amorphous In-Ga-O with In:Ga = 2:1, non-defective by LAK on r²SCAN geometries (remark: such values missed their lab check; a learned potential made the glass) -> mean size of the quadrupole coupling C_Q of ¹⁷O (mean over 8 quenched samples) 3.33 MHz, mean size of the quadrupole coupling C_Q of ¹⁷O (lowest of 8 quenched samples) 3.17 MHz, mean size of the quadrupole coupling C_Q of ¹⁷O (highest of 8 quenched samples) 3.64 MHz, scatter (1σ) of the mean size of the quadrupole coupling C_Q of ¹⁷O (over 8 quenched samples) 0.18 MHz, mean size of the quadrupole coupling C_Q of ⁷¹Ga (mean over 8 quenched samples) 17.7 MHz, mean size of the quadrupole coupling C_Q of ⁷¹Ga (lowest of 8 quenched samples) 15.1 MHz